| Crystal | Symmetry | measured | Theory | Result |
|---|---|---|---|---|
| SrSnP2S6 | P21, No. 4 | - | r2SCAN+rVV10 | ρ_calc 3.29 g/cm³; energy above the convex hull of competing phases 6 meV/atom; cohesive energy per atom 3.98 eV atom⁻¹ |
| CsRb2LuF6 | P21/c, No. 14 | - | r²SCAN | ρ_calc 4.55 g/cm³; energy above the convex hull of competing phases 20 meV/atom; cohesive energy per atom 4.71 eV atom⁻¹ |
| Li2PtP | P63/mmc, No. 194 | - | r²SCAN | ρ_calc 6.91 g/cm³; energy above the convex hull of competing phases 15 meV/atom; cohesive energy per atom 3.85 eV atom⁻¹; electronic density of states at the Fermi level N(EF) 0.33 per eV per atom |
| Bi2HgSe2Br4 | C2/m, No. 12 | - | r²SCAN | ρ_calc 6.63 g/cm³; energy above the convex hull of competing phases 19 meV/atom; cohesive energy per atom 2.34 eV atom⁻¹ |
| Ba2CdAs2 | Cmc21, No. 36 | - | r2SCAN+rVV10 | ρ_calc 5.53 g/cm³; energy above the convex hull of competing phases -60 meV/atom; cohesive energy per atom 3.54 eV atom⁻¹ |
| B4 MgS | - | MgS (Fm-3m): cohesive energy = 4 eV per atom (from formation heats); MgS (cubic, Fm-3m): density = 2.68 g/cm³ (theoretical density) | r²SCAN | ρ_calc 2.06 g/cm³; energy above the convex hull of competing phases 22 meV/atom; cohesive energy per atom 3.99 eV atom⁻¹ |
| AgNbO3 | Ima2, No. 46 | AgNbO3 (perovskite type): density = 6.782 g/cm³ (X-ray cell volume) | r²SCAN | ρ_calc 6.74 g/cm³; cohesive energy per atom 5.64 eV atom⁻¹ |
| Li2RhGa | F-43m, No. 216 | - | r²SCAN | ρ_calc 5.89 g/cm³; energy above the convex hull of competing phases -52 meV/atom; electronic density of states at the Fermi level N(EF) 0.30 per eV per atom |